First-principles data

Formula & System & Method & Remark & Result \\
\hline
OH-terminated α-cristobalite SiO$_2$(101) bearing 4.9 single Si–OH groups per square nanometer & C atom (in a molecule with no bond to the surface; bonded to 3 H and Hf; one of 2 alike) of intact adsorbed HfCp2Me2, at a coverage of 0.61/nm² & PBEsol ΔSCF on r2SCAN+rVV10 geometries & not checked against measurements & core-level C 1s binding-energy shift (relative to C bonded to 3 H and Hf in gaseous HfCp2Me2) -0.28 eV \\
an O vacancy with added 2 H near the interface of SiO2 on Si0.75Ge0.25(110) strained to Si & 0.3 Å into the amorphous SiO2 from interface 1 & hybrid DFT (HSE06) & one site in one model; one charge is only metastable; this method missed its lab check & (0/-1) charge transition level above the VBM of Si$_{0.75}$Ge$_{0.25}$ 3.67 eV; (0/-2) charge transition level above the VBM of Si$_{0.75}$Ge$_{0.25}$ 2.55 eV; (-1/-2) charge transition level above the VBM of Si$_{0.75}$Ge$_{0.25}$ 1.43 eV \\
Zn on Hf's site near the interface of amorphous HfO2 on amorphous InGa3Zn2O8 & 5.6 Å into the amorphous HfO2 from interface 2, at a site bonded to 7 O & HISS & one site in one model; a metastable level in HSE06; the glass itself may hold the carrier; includes a wider rearrangement of the stack; involves a charge at which the stack's own anions bond to each other; not converged with the cell's size; the same calculation in HSE06 missed its lab check & +1/0 trap level above the valence band edge of amorphous InGa$_3$Zn$_2$O$_8$ 0.81 eV \\
the reaction N(CH3)2* → CH3NCH2* + H* on Si-terminated NbSi2(10-12) precovered with 13.7 Si per nm² & 1.53 nm² cell & harmonic transition-state theory on r2SCAN+rVV10//rev-vdW-DF2 & the same calculation in rev-vdW-DF2 missed its lab check on clean surfaces' barriers; the surface itself rearranges; the layer rearranges into a higher form than its reference, and a lower one may exist; the layer has a lower arrangement that the search missed & 200 °C forward rate constant, log10(k/s⁻¹) 0.4; 300 °C forward rate constant, log10(k/s⁻¹) 2.6; 400 °C forward rate constant, log10(k/s⁻¹) 4.1 \\